Calculated properties

Q: What does HSE06 hybrid DFT give for the neutral Mg vacancy (V_Mg) (6-fold site) in Mg₃Ni₄P₄ (C2/m) (supercell size: 33 atoms, reference: pure elements) (remark: doubtful: it includes the strain energy of another functional's geometry)?
A: The formation energy is 1.5 eV.

Q: What does r2SCAN meta-GGA give for Zr₆MnSn₂ (P6̄2m)?
A: The volume is 21 Å^3/atom.

Task: estimate the r2SCAN meta-GGA result for Mn₄InCo₇Si₄ (Fd3̄m) (distant dopant pair) (remark: doubtful).
Answer: defect–defect interaction energy (negative if attractive) 0.132 eV

Task: estimate the PET-OMat-S+D3(BJ) (machine-learned potential) result for the neutral Se vacancy (V_Se) (site 1 of 2) in ordered InSe₀.₅S₀.₅ (P6₃mc) (supercell size: 48 atoms, reference: pure elements).
Answer: formation energy 2.1 eV

Task: estimate the DFT (PBEsol) result for the neutral Ge vacancy (V_Ge) (5-fold site) in BaMg₄Ge₃ (P4/mmm) (32-atom simulation cell).
Answer: average DOS within approximately ±0.4 eV of the Fermi level 0.207 states/eV per atom

Q: What does DFT (PBEsol) give for a Te substitutional on Se (Te_Se) (3-fold site) in a sheet of SbSe₂ (1 of 48 replaced)?
A: The CBM depth below vacuum is 4.1 eV.

Q: What does r²SCAN+D3(BJ) give for a Ta substitutional on Mo (Ta_Mo) in Ca₂ScMoO₆ (C2/m) (1 of 4 replaced)?
A: The average DOS within approximately ±0.4 eV of the Fermi level is 0.145 states/eV per atom, the DOS spin polarization near EF is 89.42 %, the net spin magnetic moment per cell is 3 μB and the maximum local spin moment is 0.623 μB.

Task: estimate the DFT (PBEsol) result for Ba₂Sr₄Te₅S (P1̄).
Answer: volume 36 Å^3/atom

Q: What does DFT (PBEsol) give for ε-Ti₂N (P4₂/mnm)?
A: The average DOS within approximately ±0.4 eV of the Fermi level is 0.503 states/eV per atom.

Task: estimate the r2SCAN meta-GGA result for V₅RhPt₄ (110) (P4/mmm) (thickness t = 3.8 Å).
Answer: surface energy σ 2.6 J/m²

Q: What does r2SCAN meta-GGA give for Na₅InO₄ (001) (Pmmn) (thickness t = 10.9 Å)?
A: The ionization potential is 4.5 eV.

Task: estimate the r2SCAN meta-GGA result for the (100) surface of scheelite-type CsTcO4 (I41/a) (9.0 Å film).
Answer: CBM depth below vacuum 4.2 eV